Simulation summary

DFT-PBEsol predicts that the ordered Sc₀.₄In₀.₂Al₀.₄N (0 1 0) surface (Imm2, no. 44) (film thickness 8.8 Å) has a surface energy σ of 1.06 J/m2.

r²SCAN+SOC gives Ba₁₀Bi₄O₃ (I4/mmm, no. 139) a D(E) averaged from about 0.4 eV below to about 0.4 eV above E_F of 0.482 states/eV per atom.

DFT-HSE06 gives the Sc₂NiCu₆ (1 0 0) surface (C2/m, no. 12) (film thickness 10.9 Å) a WF of 4.20 eV.

DFT (LDA) gives mercury replacing aluminum (Hg_Al) (11-fold site) in δ-Al₃Ni₂ (1-in-18 replacement) a D(E) averaged from about 0.4 eV below to about 0.4 eV above E_F of 0.312 states/eV per atom.

DFT (LDA) predicts that FeRh2Pt (I-4m2) has a total magnetic moment per atom of 0.82 μB/atom.

DFT-HSE06 predicts that the CuAlSTe (0 1 0) surface (Cc, no. 9) (film thickness 15.9 Å) has a calculated band-gap energy of 2.14 eV.

DFT-PBEsol predicts that the SrPbSe₂ (112̄0) surface (R3̄m, no. 166) (film thickness 8.7 Å) has a surface energy σ of 0.53 J/m2.

DFT-r2SCAN predicts that ordered Sc₂Co₃In₀.₅Ga₀.₅ (P3̄m1, no. 164) (remark: doubtful: it relaxed to a cell whose proportions differ from the given one's by over 8%) has a total magnetic moment per atom of 0.64 μB/atom.

rMGGAC gives a film, in (111) orientation, of Hf₃Si (roughly 7 angstroms thick) a WF of 4.07 eV.

DD-r²SCANH predicts that silicon replacing tin (Si_Sn) in ordered ZnSn₀.₅Ge₀.₅As₂ (I4̄, no. 82) (1-in-5 replacement) has a calculated width of the largest electronic gap close to E_F of 0.987 eV and a calculated HOMO-LUMO gap of 0.987 eV.

DFT-r2SCAN predicts that Li2BaSiSTe3 (Cm) has a volume of 29.6 Å^3/atom.

PET-OMAD-S (machine-learned potential) predicts that Mg2AgInSe4 (Cm) (remark: without LO-TO splitting) has a highest Γ-point phonon frequency of 303 cm⁻¹.